First-principles data

## Cu (Fm-3m), cleavage through a sheet of interstitial N in the (100) plane, 3.92 N per nm² or 1 per 4 primitive cells of the plane, neutral cell, cut between atomic planes 1.79 Å apart
r²SCAN results
remark: not checked against measurements
change in the relaxed work of separation per N atom (its segregation energy from the crystal to the new surface, negative if it embrittles): -1.67 eV
relative change in the relaxed work of separation (from the pure crystal's): -30.1 %
relaxed work of separation (both faces together): 2.43 J/m²